Simulation summary

With HISS, we obtain for CaNiGe (space group P4/nmm) a density of states within about 0.2 eV of the Fermi level of 0.497 states/eV per atom.
With r2SCAN meta-GGA, we obtain for ordered Sc<sub>0.25</sub>In<sub>0.25</sub>Al<sub>0.5</sub>N (space group P3m1) a lattice constant a of 3.308 Å and a lattice constant c of 21.37 Å.
Calculations on a (001) slab of Zn<sub>4</sub>Ni<sub>2</sub>Y (space group P4<sub>2</sub>/mnm) (4.0 Å film) with optPBE-vdW (remark: doubtful: it includes the strain energy of another functional's geometry) yield a surface energy of 1.32 J/m².
Calculations on a (10-10) slab of AuHf<sub>6</sub>As<sub>2</sub> (space group P-62m) (12.8 Å film) with SOGGA yield a calculated band gap of 0.00 eV.